DFT results

A Cl-on-Se substitution (site 1 of 3) in silver bismuth selenide Ag3BiSe4 [Pmn21, no. 31] (1 out of 16) was studied in OFR2 (remark: doubtful: it includes the strain energy of another functional's geometry), where its substitutional energy equals -1.3 eV.
A (100) film of AuAg4In (about 13 Å thick (on the ordered crystal's own axes)) was studied in MGGAC, where its electron work function equals 4.2 eV.
A neutral Pb vacancy defect (site 1 of 4) in Pb6SeTe5 [Pmmm, no. 47] (24-atom supercell, referenced to the pure elements) was studied in PET-MAD-S 1.6 (machine-learned potential), where its E_form equals 1.3 eV.
Within MS-B86bl, a Pd-on-Cu substitution in Cu2BeSiTe4 [I-42m, no. 121] (1 out of 8) is found to have a theoretical energy gap between occupied and unoccupied states of 0.000 eV.
Ti6Al2O [P-3m1] was studied in vdW-DF-C09, where its theoretical band gap equals 0.0 eV.
A neutral Cu vacancy in Ni3CuAl4 [Im-3m] (32-atom cell, from the pure elements) was studied in r2SCAN meta-GGA, where its E_form equals 0.4 eV.
CdZn7S7Se [Pm] was studied in r2SCAN0, where its theoretical largest spacing between adjacent energy levels near the Fermi level equals 3.482 eV and its theoretical energy gap between occupied and unoccupied states equals 3.482 eV.
Within SevenNet-l3i5 (machine-learned potential), Fe9Se4S4 [I4/mmm, no. 139] is found to have a bulk modulus K of 100 GPa.
Mn substituting for Ir (11-fold site) in Ir3Si2 [P-3m1] (1 in 18) was studied in BEEF-vdW, where its electronic DOS in a window of about ±0.4 eV centered on the Fermi energy equals 0.252 states/eV per atom, its electron spin polarization in an energy window around EF equals -16.74 %, its total spin magnetic moment of the cell equals 2.717 Bohr magnetons and its largest on-site spin moment equals 2.765 Bohr magnetons.
Within DFT (PBEsol), the hafnium cobalt arsenide HfCoAs [Pnma, no. 62] is found to have an atomic volume of 14 A^3/atom.
Within MACE-MPA-0 (machine-learned potential), a neutral Cu interstitial in galena (PbS) (Pb-rich limit, 32-atom supercell) is found to have an E_form of 0.9 eV.
Within r2SCAN meta-GGA, the (010) surface of La3Pt3Ge [P-1] (10.9 Å film) is found to have a theoretical band gap of 0.0 eV.
The (100) surface plane of AuAg2In intermetallic [I4/mmm, no. 139] (slab thickness = 8.2 Å) was studied in DFT-LDA, where its electron work function equals 4.7 eV.
A neutral C antisite on the Si site (site 2 of 4) in SnSi7C8 [C2, no. 5] (calculated in a cell of 48 atoms) was studied in OFR2, where its theoretical largest spacing between adjacent energy levels near the Fermi level equals 1.539 eV and its theoretical energy gap between occupied and unoccupied states equals 1.539 eV.
A Cd-on-Mg substitution in Mg2LaZn3 intermetallic [P6/mmm, no. 191] (1 out of 12) was studied in DFT (PBEsol), where its electronic DOS in a window of about ±0.4 eV centered on the Fermi energy equals 0.438 states/eV per atom.
A neutral Bi-on-Mg antisite in MgBi2 [C2/m] (36-atom cell) was studied in DFT (PBEsol), where its electronic DOS in a window of about ±0.4 eV centered on the Fermi energy equals 0.474 states/eV per atom.
Ir4CuAl2Ga intermetallic [Fmm2, no. 42] was studied in HSE06 hybrid DFT, where its theoretical band gap equals 0.0 eV.
A neutral Ni vacancy defect (site 3 of 4) in Mn2PtNi9 intermetallic [Cmmm, no. 65] (calculated in a cell of 24 atoms) was studied in r2SCAN meta-GGA, where its average outward breathing displacement of the defect's nearest neighbours equals -0.017 Å and its largest displacement magnitude among host-lattice atoms equals 0.142 Å.
Ca4AgAu2Bi intermetallic [R-3m, no. 166] was studied in r2SCAN meta-GGA, where its atomic volume equals 27 A^3/atom.
A Hf-on-Y substitution (site 2 of 2) in YHBrI [P-6m2, no. 187] (1 out of 8) was studied in r2SCAN+rVV10 (remark: doubtful: it includes the strain energy of another functional's geometry), where its substitutional energy equals 3.3 eV.
Within rev-vdW-DF2, a (100) film of CaPd2InGa (about 9 Å thick (on the ordered crystal's own axes), with Sn for the outermost Ga) is found to have an electronic DOS in a window of about ±0.2 eV centered on the Fermi energy of 0.585 states/eV per atom.
Pd2SeS3 [Pc] was studied in HISS, where its theoretical largest spacing between adjacent energy levels near the Fermi level equals 1.356 eV and its theoretical energy gap between occupied and unoccupied states equals 1.356 eV.
A Pt-on-Cu substitution (site 3 of 3) in Cu2C3S3 [P-1, no. 2] (1 out of 8) was studied in DFT (PBEsol), where its electronic DOS in a window of about ±0.4 eV centered on the Fermi energy equals 0.244 states/eV per atom.
The (10-11) surface plane of lithium tin arsenide LiSnAs [R-3m, no. 166] (slab thickness = 10.8 Å) was studied in DFT (PBEsol), where its theoretical band gap equals 0.5 eV.